Calculations on a neutral F interstitial defect in InGa₅PAs₅ in Pm (24 atoms per supercell) with DFT-r2SCAN yield a theoretical widest gap near the Fermi level of 0.916 eV and a theoretical gap between filled and empty levels of 0.000 eV.
With PBEsol0, we obtain for PbCdSn2S4 in Pm (remark: doubtful: the k-points may have missed a band edge, or a crossing of bands) a theoretical widest gap near the Fermi level of 1.097 eV and a theoretical gap between filled and empty levels of 1.097 eV.
With DD-RSH-CAM, we obtain for neutral antisite Cu on the As sublattice in Rb₂KCu₃As₂ in R3̄m (32 atoms per supercell) a theoretical widest gap near the Fermi level of 1.377 eV and a theoretical gap between filled and empty levels of 1.377 eV.
Calculations on neutral antisite Br on the Cl sublattice in Cs₂TeCl₄Br₂ in I4/mmm (36 atoms per supercell) with r2SCAN+D4 yield a theoretical widest gap near the Fermi level of 2.364 eV and a theoretical gap between filled and empty levels of 2.364 eV.
With DFT-PBEsol, we obtain for TiSi3C4 in P3m1 a theoretical widest gap near the Fermi level of 0.802 eV and a theoretical gap between filled and empty levels of 0.802 eV.
Calculations on Hg on the Al site (next to 3 P and 1 Si) in AlSiP in P3m1 (substitution level 1/18) with DFT-HSE06 yield a theoretical widest gap near the Fermi level of 1.307 eV and a theoretical gap between filled and empty levels of 0.000 eV.
With HSEsol, we obtain for I on the Cl site in a sheet of TlOCl (substitution level 1/8) a theoretical widest gap near the Fermi level of 2.151 eV and a theoretical gap between filled and empty levels of 2.151 eV.
With DFT-HSE06, we obtain for a sheet of MoTe2 a theoretical widest gap near the Fermi level of 1.495 eV and a theoretical gap between filled and empty levels of 1.495 eV.
Calculations on As substituting for S (site 2 of 3) in a sheet of Sn5S6Se4 (1 in 12) with DFT-HSE06 yield a theoretical widest gap near the Fermi level of 1.270 eV and a theoretical gap between filled and empty levels of 0.000 eV.
Calculations on InGa7P2As6 in Cm with DFT-HSE06 yield a theoretical widest gap near the Fermi level of 1.141 eV and a theoretical gap between filled and empty levels of 1.141 eV.
Calculations on CdZnSeTe in I2₁2₁2₁ with HISS+SOC yield a theoretical widest gap near the Fermi level of 1.697 eV and a theoretical gap between filled and empty levels of 1.697 eV.
Calculations on neutral antisite Ir on the As sublattice in IrAsTe in P2₁3 (48 atoms per supercell) with DFT-HSE06 yield a theoretical widest gap near the Fermi level of 1.558 eV and a theoretical gap between filled and empty levels of 1.558 eV.
When Al2O3 (C2/m) is measured, the band gap is 7.4 eV (θ). Calculations on theta-Al₂O₃ in C2/m with r2SCAN+rVV10 yield a theoretical widest gap near the Fermi level of 5.523 eV and a theoretical gap between filled and empty levels of 5.523 eV.
With DFT-HSE06, we obtain for Br on the I site (next to 2 In, 1 Na and 3 Rb) in Rb₂NaInI₄ in P2/m (substitution level 1/16) a theoretical widest gap near the Fermi level of 3.507 eV and a theoretical gap between filled and empty levels of 3.507 eV.
With HSEsol, we obtain for MgCd₄ZnS₆ in Pm a theoretical widest gap near the Fermi level of 2.348 eV and a theoretical gap between filled and empty levels of 2.348 eV.
Calculations on MgIn₂Se₄ in I4̄2m with DD-RSH-CAM yield a theoretical widest gap near the Fermi level of 2.413 eV and a theoretical gap between filled and empty levels of 2.413 eV.